{"compound": "orthorhombic OsSiTi", "space_group": "Ima2", "system": "at the r2SCAN equilibrium geometry, lattice constants ordered c < a < b", "method": "PBEsol + Boltzmann transport with a constant mean free path", "remark": "not checked against measurements", "transverse orbital magnetoresistance Δρ/ρ (averaged over three axes, with field times mean free path at 100 T nm) [%]": 1.9, "transverse orbital magnetoresistance Δρ/ρ (averaged over three axes, with field times mean free path at 1000 T nm) [%]": 52, "longitudinal orbital magnetoresistance Δρ/ρ (averaged over three axes, with field times mean free path at 100 T nm) [%]": 0.67, "longitudinal orbital magnetoresistance Δρ/ρ (averaged over three axes, with field times mean free path at 1000 T nm) [%]": 14}
{"compound": "[MoO2(C2HO4)2(H2O)2]⁰(aq)", "system": "distorted octahedral, singlet, ligand bound by 2 carboxyl O, protonated at carboxyl O ×2; ligand, in any protonation state: oxalate", "method": "B3LYP-D4/C-PCM with no outer waters", "O-H bond length of the most positive H [Å]": 0.981, "zero-point energy [kJ/mol]": 348.2, "coordination number of Mo": 6}
{"compound": "B at the Rh(111)/3C-SiC(111) coincidence interface with Si-terminated SiC", "system": "lowest-energy site, one solute atom per 0.75 nm², 4:3 surface unit cell match, twist angle 30°, SiC strain 0.7% and 0.7%", "method": "r²SCAN", "remark": "an idealized interface, with no sites tried inside the SiC", "shortest B-Rh distance from the solute [Å]": 2.01, "Bader charge of the B solute [e]": 0.28, "Voronoi volume of the B solute [Å³]": 8.6}
{"compound": "clean Rh(111)", "system": "N atom (bonded to H and 2 C, and to Rh of the surface) of intact adsorbed HNMe2, surface coverage 1.01 nm⁻²", "method": "r²SCAN on r²SCAN+rVV10 geometries", "Bader charge of N (ground state) [e]": -1.12, "Bader charge of N (with the core hole, counting its charge) [e]": -1.19, "adsorbate's gain of Bader electrons with the core hole (which overstates the charge transfer)": 0.46}
{"compound": "BN", "space_group": "F-43m", "system": "interstitial F, charge -1, no free-carrier scattering", "method": "r²SCAN + T-matrix and Boltzmann transport", "remark": "this method missed its lab check on dopants that give free carriers; the defect's scattering is probably a little low", "lattice thermal conductivity at 300 K (1e17 defects/cm³) [W/(m K)]": 812, "lattice thermal conductivity at 300 K (1e18 defects/cm³) [W/(m K)]": 795, "lattice thermal conductivity at 300 K (1e19 defects/cm³) [W/(m K)]": 669, "lattice thermal conductivity at 300 K (1e20 defects/cm³) [W/(m K)]": 345, "lattice thermal conductivity at 300 K (1e21 defects/cm³) [W/(m K)]": 130}
{"compound": "gas-phase dissociative electron attachment e⁻ + GaH2(NHMe) → GaH2⁻ + NHMe", "method": "PBE0-D3(BJ)//ωB97X-D3(BJ)", "remark": "not checked against measurements", "thermochemical threshold energy at 0 K [eV]": 2.43}
{"compound": "peroxide O-O bond arising from self-trapping of holes (net charge +2) in amorphous In-Ga-Zn-O with [In]:[Ga]:[Zn] = 2:1:1", "system": "on atoms within a few angstroms of one oxygen site at the valence band top, originally bonded to gallium at 1.84 Å and zinc at 1.87 and 1.89 Å", "method": "HSE", "remark": "a learned potential made the glass; not checked against measurements, and a related check on crystals missed; a single hole may be bound too weakly; one site in one model", "effective correlation energy U [eV]": -0.35}
{"compound": "In in place of one Al atom in the top plane of the Al(111) surface", "method": "rev-vdW-DF2", "height of In above the clean surface's top atoms [Å]": 0.63, "displacement of In from the lattice site [Å]": 0.63, "distance from In to the nearest Al [Å]": 2.97, "Bader charge of In [e]": -0.22, "largest displacement of a host atom [Å]": 0.08}
{"compound": "4H-SiC (P63mc) with Al on 2.78% of the Si sites (1.3×10²¹ cm⁻³)", "system": "periodic array of neutral dopants, site beside 4 C (hexagonal), at the undoped r2SCAN lattice, site symmetry 3m, no spin-orbit coupling", "method": "r²SCAN", "remark": "not checked against measurements; another form is close in energy, and other methods may prefer it", "dopant scattering potential for holes (rms matrix element times cell volume, between states 0.79 Å⁻¹ apart and 0.27 eV from the band edge) [eV Å³]": 67}
{"compound": "the reaction NH3* + Cl* → NH2* + HCl* on Al/Ir-terminated IrAl(110)", "method": "RPBE//rev-vdW-DF2", "remark": "a lower minimum lies just before the saddle", "activation barrier from the separately adsorbed reactants [eV]": 1.45}
{"compound": "NFBr2 → NFBr + Br (gas phase)", "method": "ωB97M-V//ωB97X-D3(BJ)", "remark": "not checked against measurements", "bond dissociation energy at 0 K [eV]": 1.07}
{"compound": "SiClF3* → SiClF2* + F* on Ni/Si-terminated NiSi(111)", "method": "rev-vdW-DF2", "remark": "this method missed its lab check; the saddle is mainly another motion than the bond's breaking", "activation barrier from the adsorbed reactant [eV]": 0.67, "energy of the transition state relative to the gas-phase reactant [eV]": 0.38}